{"compound": "adsorbed iron cluster of 6 atoms on clean monoclinic HfO2(-111)", "system": "lowest-energy structure found, unreacted with the surface", "method": "rev-vdW-DF2", "remark": "the same calculation in r2SCAN+rVV10 missed its lab check; rests on an intact structure that is metastable against reacting with the surface", "E_b/n relative to isolated adatoms (positive = attractive) [eV]": 1.57, "energy to remove one atom from the cluster as an isolated adatom [eV]": 1.68}
{"compound": "CH2CH2CH2CHCH ring adsorbed on Mo(110)", "method": "detailed balance with unit sticking on optB88-vdW//rev-vdW-DF2", "remark": "the same calculation in rev-vdW-DF2 missed its lab check on binding energies", "log10 k_des(200 °C) in s⁻¹": -0.7, "log10 k_des(300 °C) in s⁻¹": 2.5, "log10 k_des(400 °C) in s⁻¹": 4.8}
{"compound": "low-density a-InGaZnO4 (ρ = 4.75 g/cm³)", "system": "O atom (bonded to 1 In and 2 Ga at 1.83 to 2.19 Å), sample 8, generated by quenching, no defect introduced", "method": "r²SCAN", "remark": "such values missed their lab check; a learned potential made the glass", "¹⁷O QCC (C_Q) [MHz]": 5.28, "EFG tensor asymmetry": 0.41}
{"compound": "dissociation of adsorbed BH3 into adsorbed BH2 and H on Ru(10-11)", "method": "RPBE//rev-vdW-DF2", "remark": "not checked against measurements", "reaction energy E_rxn, non-interacting separate adsorbates [eV]": -0.30}
{"compound": "aluminum-doped R3m InGaZnO4 with a dopant concentration of 3.1×10²¹ cm⁻³ (25% of the zinc sites)", "system": "crystalline, separate Ga and Zn layers, periodic dopants (q = 0), undoped r2SCAN cell, w/o SOC", "method": "r²SCAN", "remark": "not checked against measurements; the valence band edge is ill-defined", "ΔE on doping of the lowest split VBM level [eV]": -0.816, "spectral weight of the lowest VBM-derived level [%]": 14, "energy of the second-lowest VBM-derived level in the doped crystal relative to the undoped VBM [eV]": -0.373, "Bloch spectral weight of the second level of the split VBM in order of increasing energy [%]": 48}
{"compound": "interstitial H near the interface of HfO2/SiO2 on Si0.75Ge0.25(001) strained to Si", "system": "0.4 Å into the Si0.75Ge0.25 from interface 4, the lower (001) face of Si0.75Ge0.25 against SiO2, bonded to 2 Si at charge +1, bonded to 1 Si at charge -1, Fermi level at the VBM of Si0.75Ge0.25, against H2 molecules", "method": "r²SCAN", "remark": "one site in one model; not checked against measurements", "formation energy, charge state +1 [eV]": 0.80, "formation energy, charge state 0 [eV]": 1.27}
{"compound": "monoclinic ZrO2", "system": "magnesium dopant on a zirconium site, chemical potentials referenced to the elemental phases", "method": "r²SCAN with HSE06 band edges", "remark": "not checked against measurements", "defect formation energy E^f for a mid-gap Fermi level [eV]": 4.72, "most stable charge state with the Fermi level at midgap [e]": -2}
{"compound": "an antiparallel bilayer of WSi2N4 on MoSi2N4 midway between AbBcBbA BaAcAaB and AbBcBbA CbBaBbC stacking", "system": "sites lettered from the bottom, anions in capitals, strained to a common lattice", "method": "optB86b-vdW", "remark": "not checked against measurements; sensitive to the choice of valence shells", "energy relative to AbBcBbA BaAcAaB stacking [meV per unit cell]": 31.91, "interlayer distance between facing atomic planes [Å]": 3.078}
{"compound": "dissociation of adsorbed COOH into adsorbed CO2 and H on W(110)", "method": "rev-vdW-DF2", "remark": "not checked against measurements", "reaction energy E_rxn, non-interacting separate adsorbates [eV]": -0.85}
{"compound": "gaseous CH3CF2", "system": "name: 1,1-difluoroethyl radical", "method": "r²SCAN-D4//ωB97X-D3(BJ)", "remark": "not checked against measurements", "first vertical ionization energy [eV]": 9.18, "anion VDE [eV]": 1.38}
{"compound": "cubic CoSi", "space_group": "P2_13", "system": "freestanding nanowire (growth direction [110], diameter 0.42 nm), 8 atoms per unit cell, composition Co4Si4", "method": "r²SCAN", "remark": "this method missed its lab check on elements' work functions; partly reconstructed from the ideal cut; magnetic here, unlike the bulk, perhaps spuriously; counted from a Fermi level inside its gap", "workfunction ϕ [eV]": 4.50}
{"compound": "6.25 cat.% Y + 3.12 cat.% Si co-doped tetragonal ZrO2 (P42/nmc) with compensating O vacancies on 1.56% of O sites", "system": "relaxed lattice parameters and positions (zero stress), one Zr29Y2SiO63 SQS, no configurational averaging", "method": "HSE", "remark": "the same calculation in r2SCAN+rVV10 missed its lab check; the tetragonal cell is distorted, and is tetragonal only on average", "average low-frequency dielectric constant at constant strain": 38.1, "smallest principal static relative permittivity, strain-clamped": 22.2, "intermediate principal static dielectric constant (strain-clamped)": 41.6, "greatest principal value of the static relative permittivity tensor at zero strain change": 50.4}